Within DFT-r2SCAN, a Zn atom (bonded to 4 O; to 5 O without the defect; 2.38 Å from the defect) at an O vacancy holding one H (charge -1; as H on metal; the missing O was bonded to 1 In, 1 Ga and 2 Zn; nearest metals Zn at 1.9 Å, Ga at 1.9 Å, In at 2.3 Å, Zn at 2.4 Å and Ga at 3.5 Å) in reduced-density amorphous InGaZnO₄ (ρ = 5.53 g cm⁻³) (remark: such values missed their lab check; a learned potential made the glass; it may ionize in a larger cell; metals trap two of the electrons, and in HSE06 such forms are almost never as stable as charge +1) is found to have a quadrupole coupling C_Q of ⁶⁷Zn of -15.4 MHz and a field-gradient asymmetry η of 0.69.

Within DFT-r2SCAN, phosphorus replacing silicon (P_Si) in alpha-quartz SiO₂ (P3₂21, No. 154) (net spin 1 μB at charge 0 and 0 μB at charge -1, in a metastable form at charge -1) (remark: one charge is never the lowest (negative U); such values missed their lab check) is found to have a relaxation energy (charge 0, from the geometry of charge -1) of 1.92 eV, a Huang Rhys factor (charge 0, from the geometry of charge -1) of 38, an effective phonon energy (charge 0, along the 0/-1 configuration coordinate) of 45 meV, a relaxation energy (charge -1, from the geometry of charge 0) of 1.96 eV, a Huang Rhys factor (charge -1, from the geometry of charge 0) of 38 and an effective phonon energy (charge -1, along the 0/-1 configuration coordinate) of 46 meV.